1. Ca2Au3Al4Si2 (Cmmm): r2SCAN bulk modulus B 93 GPa
2. Th3B2C3 (P2/m): r2SCAN bulk modulus B 126 GPa
3. ScO (R-3m): r2SCAN bulk modulus B 140 GPa
4. PrPO4 (P21/c): r2SCAN bulk modulus B 123 GPa
5. ScB12C2 (Imma): r2SCAN bulk modulus B 245 GPa
6. CaPd5Au2 (I4/mmm): r2SCAN bulk modulus B 141 GPa
7. La4SbAs2Te (P2/m): r2SCAN+rVV10 bulk modulus B 66 GPa
8. Ti2Fe2CoRhGa2 (P-4m2): r2SCAN bulk modulus B 190 GPa
9. Cu8SiS6 (Pmn2_1): r2SCAN bulk modulus B 80 GPa
10. SnSO4 (Pnma): r2SCAN+rVV10 bulk modulus B 30 GPa
11. C13H13FN2OS (P-1): r2SCAN+rVV10 bulk modulus B 10 GPa
12. Sr2PtIrO6 (C2/m): r2SCAN bulk modulus B 132 GPa
13. ScNbNi6 (Pmm2): r2SCAN bulk modulus B 190 GPa
14. Mg4Co (Ibam): r2SCAN bulk modulus B 47 GPa
15. RuO(PO4) (C2/c): r2SCAN bulk modulus B 88 GPa
16. YPd6Cu6 (Immm): r2SCAN bulk modulus B 159 GPa
17. Hf4Ru7As6 (Im-3m): r2SCAN bulk modulus B 212 GPa
18. Ni5InSe (P4/mmm): r2SCAN bulk modulus B 163 GPa
19. NiPdIn2 (P4/mmm): r2SCAN bulk modulus B 136 GPa
20. Ca2CoHfO6 (P21/c): r2SCAN+U bulk modulus B 182 GPa
21. Sr2Ir4GaSi3 (P-4m2): r2SCAN bulk modulus B 149 GPa
22. ScCrPt6 (P4/mmm): r2SCAN bulk modulus B 225 GPa
23. CaZn (Pnma): r2SCAN bulk modulus B 34 GPa
24. Ti2FeIr (Fm-3m): r2SCAN bulk modulus B 192 GPa
25. cuspidine-type Gd4Ga2O9: r2SCAN bulk modulus B 117 GPa
26. Hg3(BO3)2 (R-3c): r2SCAN+rVV10 bulk modulus B 52 GPa
27. SrCaMg2Sn2 (P3m1): r2SCAN bulk modulus B 39 GPa
28. HfTi2IrAu2Al3 (Amm2): r2SCAN bulk modulus B 155 GPa
29. Sc4SnGeN2 (P-6m2): r2SCAN bulk modulus B 124 GPa
30. CaLa3Al8 (R3m): r2SCAN bulk modulus B 67 GPa
31. SrGa2Te4 (I422): r2SCAN+rVV10 bulk modulus B 30 GPa
32. Ba3YBi2O9 (P-3m1): r2SCAN bulk modulus B 124 GPa